[rev-vdW-DF2] N filling a single Rh vacancy 0.5 Å beneath the MnP-type RhSi(011) surface with Si termination, axes b < a < c, N relaxes off the site: height of N above the clean surface's top atoms = -0.93 Å, displacement of N from the lattice site = 1.12 Å, distance from N to the nearest Si = 1.79 Å, Bader charge of N = -2.04 e, largest displacement of a host atom = 0.48 Å
[rev-vdW-DF2] N in place of one Ir atom 2.2 Å below the stepped Ir(211) surface, N relaxes off the site (remark: metastable, as the impurity lies over 1 eV lower away from the site): height of N above the clean surface's top atoms = -3.19 Å, displacement of N from the lattice site = 1.00 Å, distance from N to the nearest Ir = 1.98 Å, Bader charge of N = -0.68 e, largest displacement of a host atom = 0.16 Å
[rev-vdW-DF2] transition state for N diffusion into Rh(111), the most weakly bound atom of an adsorbed layer of 5.3 N atoms/nm² (3 per cell), with the others left on the surface, between its most stable site on the surface and that up to 2.15 Å deep: height of N above the clean surface's top atoms = 0.11 Å, distance from N to the nearest Rh = 1.78 Å, distance from N to the nearest other N of the layer = 3.64 Å, Bader charge of N = -0.73 e
[rev-vdW-DF2] transition state for N diffusion into Ru(101̄0), 1.4 N atoms/nm², between its most stable site up to 2.15 Å deep and that 2.15 to 4.3 Å deep: height of N above the clean surface's top atoms = -2.96 Å, distance from N to the nearest Ru = 1.83 Å, Bader charge of N = -0.92 e
[rev-vdW-DF2] single nitrogen solute atom on a substitutional site 1.4 Å below the (100) surface of molybdenum, N relaxes off the site (remark: metastable, as a structure with a displaced host atom lies lower): height of N above the clean surface's top atoms = 0.29 Å, displacement of N from the lattice site = 1.73 Å, distance from N to the nearest Mo = 2.04 Å, Bader charge of N = -1.30 e, largest displacement of a host atom = 0.46 Å
[rev-vdW-DF2] single N_Al defect 5.3 Å beneath the Al-terminated Al₃Ta(110) surface, N relaxes off the site: height of N above the clean surface's top atoms = -5.31 Å, displacement of N from the lattice site = 2.26 Å, distance from N to the nearest Al = 1.93 Å, distance from N to the nearest Ta = 2.05 Å, Bader charge of N = -2.19 e, largest displacement of a host atom = 0.21 Å
[rev-vdW-DF2] N in place of one Mo atom 1.1 Å below the Si-terminated tetragonal MoSi2(112) surface, N relaxes off the site: height of N above the clean surface's top atoms = -0.22 Å, displacement of N from the lattice site = 1.61 Å, distance from N to the nearest Si = 1.75 Å, Bader charge of N = -2.18 e, largest displacement of a host atom = 0.86 Å
[rev-vdW-DF2] transition-state structure for N diffusing into NiSi₂(111) (Si termination), 2.0 N atoms/nm², between its most stable site on the surface and that up to 2.58 Å deep: height of N above the clean surface's top atoms = -1.06 Å, distance from N to the nearest Si = 1.72 Å, distance from N to the nearest Ni = 1.91 Å, Bader charge of N = -1.92 e
[rev-vdW-DF2] N in place of one Si atom 3.1 Å below the Si-terminated C54-TiSi2(111) surface, axes a < b < c, N relaxes off the site (remark: the clean surface is partly reconstructed; a host atom moved far off its site): height of N above the clean surface's top atoms = -3.66 Å, displacement of N from the lattice site = 1.00 Å, distance from N to the nearest Si = 1.92 Å, distance from N to the nearest Ti = 1.98 Å, Bader charge of N = -1.69 e, largest displacement of a host atom = 1.24 Å